First-principles data

Formula & Symmetry & Case & Method & Remark & Magnetization M [μB per atom] & experiment \\
\hline
TaCrS$_{4}$ & - & freestanding sheet & DFT (PBEsol) & not the ground state & 0.44 & - \\
Co & Fd$\bar{3}$m, #227 & - & DFT (PBE) & - & 1.69 & Co (P63/mmc): saturation moment per atom 1.8 μB (saturation magnetization) \\